(010) LaCO surface [No. 12], 7.9 Å thick film by HSE06+D3(BJ) => calculated smallest direct gap 4.392 eV
Cs2InCrI3Cl3 [Fmm2] by HISS => largest spin moment on one atom 3.028 μB